DFT results

* ferroelectric orthorhombic HfO2, (V_O + V_O) complex, charge -1, spin 1/2, on the O site with 4 Hf at a mean 2.18 Å and the O site with 4 Hf at a mean 2.18 Å, about C1 symmetry, nucleus: Hf with 6 O at 2.04 to 2.23 Å, 3.84 Å from the atom with the most spin: PBEsol on HSE06 geometries (remark: hardly checked against measurements for such a metal; this charge is never the stable one; the electron may be partly the host's own; the orbital term is left out, and may be large; the isotropic part lacks core polarization) Hf-177 isotropic HFCC 44.8 MHz, ¹⁷⁷Hf anisotropic hyperfine parameter b (A∥ = a + 2b) 4.62 MHz
* HfO4Zr [Pc], (V_O + V_O) complex, polar orthorhombic phase, Hf and Zr in alternate (001) planes, charge -1, spin 1/2, on the O site with 2 Hf and 2 Zr at a mean 2.19 Å and the O site with 2 Hf and 2 Zr at a mean 2.19 Å, about C1 symmetry, nucleus: Hf with 7 O at 2.04 to 2.26 Å, 3.5 Å from the atom with the most spin: r²SCAN on HSE06 geometries (remark: hardly checked against measurements for such a metal; this charge is never the stable one; the isotropic part lacks core polarization) Hf-177 isotropic HFCC 9.26 MHz, ¹⁷⁷Hf anisotropic hyperfine parameter b (A∥ = a + 2b) -0.43 MHz
* HfO4Si [I4_1/amd], point defect F_O, charge 0, spin 1/2, about Cs symmetry, nucleus: Hf with 8 O at 2.11 to 2.26 Å, 4.82 Å from the atom with the most spin: DD-PBE0 on HSE06 geometries (remark: this charge is never the stable one; the isotropic part lacks core polarization) Hf-177 isotropic HFCC 18.1 MHz, ¹⁷⁷Hf anisotropic hyperfine parameter b (A∥ = a + 2b) 1.22 MHz